rev-vdW-DF2 run on NH3 adsorbed on Mo(110) precovered with 2.3 acac per nm², 1.75 nm² cell, acac: acetylacetonate (remark: this method missed its lab check on clean surfaces; the layer has a lower arrangement that the search missed; the clean surface's cell may differ in width) finished: change in E_ads with respect to the pristine surface (positive = less strongly bound) = 0.06 eV
optB88-vdW//rev-vdW-DF2 run on Ni(CH2CHCH2)Cp adsorbed on Ni/Si-terminated NiSi(111) precovered with 2.6 N(CH3)2 per nm², slab cell with a surface area of 1.16 nm² (remark: the same calculation in rev-vdW-DF2 missed its lab check on clean surfaces; it binds differently on the clean surface) finished: change in E_ads with respect to the pristine surface (positive = less strongly bound) = 0.59 eV
optB88-vdW//rev-vdW-DF2 run on CH3CH2OH on Ir(111) with 1.9 hfac nm⁻² preadsorbed, 1.61 nm² cell, hfac: hexafluoroacetylacetonate (remark: the same calculation in rev-vdW-DF2 missed its lab check on clean surfaces; the clean surface's cell may differ in width) finished: change in E_ads with respect to the pristine surface (positive = less strongly bound) = -0.39 eV
RPBE//rev-vdW-DF2 run on HI adsorbed on Ru(0001) precovered with 3.1 Me-amd per nm², 1.59 nm² cell, Me-amd: N,N'-dimethylacetamidinate (remark: the same calculation in rev-vdW-DF2 missed its lab check on clean surfaces; an adsorbed state may be short-lived; the clean surface's cell may differ in width; it binds differently on the clean surface) finished: change in E_ads with respect to the pristine surface (positive = less strongly bound) = 0.35 eV